DFT results

RuSi (ruthenium monosilicide) (space group Pm-3m), yttrium impurity atoms dissolved, chemical potentials bounded by the elemental phases or spontaneous vacancy formation, competing compounds not considered | r²SCAN (remark: this method missed its lab check; may not be converged with the cell's size; this route is in doubt) | equilibrium activation energy of diffusion by Ru vacancies, from its most stable site (Ru-rich): 5.94 eV | equilibrium activation energy of diffusion by Ru vacancies, from its most stable site (Si-rich): 5.13 eV
Ru2Al3 (space group I4/mmm), dissolved Sn, rich limits set by the pure elements or spontaneous vacancies, ignoring other compounds | RPBE on r2SCAN geometries (remark: the same calculation in r2SCAN missed its lab check; this route is in doubt) | equilibrium activation energy of diffusion by Ru vacancies, from its most stable site (Ru-rich): 7.74 eV | equilibrium activation energy of diffusion by Al vacancies, from its most stable site (Ru-rich): 2.81 eV | equilibrium activation energy of diffusion by Ru vacancies, from its most stable site (Al-rich): 3.42 eV | equilibrium activation energy of diffusion by Al vacancies, from its most stable site (Al-rich): 4.10 eV
RuTi (space group Pm-3m), dissolved Au, rich limits set by the pure elements or spontaneous vacancies, ignoring other compounds | optB86b-vdW on r2SCAN geometries (remark: the same calculation in r2SCAN missed its lab check; this route is in doubt) | equilibrium activation energy of diffusion by Ru vacancies, from its most stable site (Ru-rich): 7.29 eV | equilibrium activation energy of diffusion by Ru vacancies, from its most stable site (Ti-rich): 4.81 eV